Computed values

Ru2SiP (P4/mmm) | rev-vdW-DF2 (remark: doubtful) | average Fermi velocity: 4.708 10⁵ m/s
Ge2 Lu1 Mn2 (Fmmm, #69) | HSE06 | net magnetization: 1.6 μB per atom
Ag3PSe4 (P-43m) | LDA (remark: without LO-TO splitting) | highest Γ-point phonon frequency: 348 cm^-1
Hg4Zn3Se2Te5 (R3m) | PET-OMAD-S (machine-learned potential) | C44: 13.68 GPa | polycrystalline Poisson's ratio ν (Hill average): 0.350 | polycrystalline longitudinal sound velocity: 3.049 km/s | S-wave velocity of the polycrystalline material: 1.464 km/s | θ_D^el: 157.6 K